Computed values

Calculations on MgAgInSe3 [Cm] with DFT (PBEsol) yield a calculated VBM–CBM gap of 0.16 eV.